First-principles data

Q: What does a mean-field microkinetic model on rev-vdW-DF2 (worse than guessing on published processes) give for the thermal ALD cycle Mo(CH2CHCH2)4 / purge / CH3CH2OH / purge for Mo on Mo(110) (doses: 10 Pa for 2 s then 100 Pa for 10 s, with 5 s purges) (remark: this model missed its lab check; the precursor already loosens a ligand as it lands; the model has no sink for the precursor's carbon, so any that stays limits growth; no growth of Mo, with solid C favoured; that may be false, as this functional puts deposition too far uphill)?
A: The net Mo growth per cycle (200 °C) is 0.00 atoms/nm², the net Mo growth per cycle (300 °C) is 0.00 atoms/nm² and the net Mo growth per cycle (400 °C) is 0.00 atoms/nm².